| Compound | Space group | Case | Theory | DOS within ~0.2 eV of E_F [states/eV per atom] | E − E(P4/mmm) [meV per atom] |
|---|---|---|---|---|---|
| BaPd2P2 | I4/mmm | started as I4/mmm | GGA-PBE | 0.416 | 63.81 |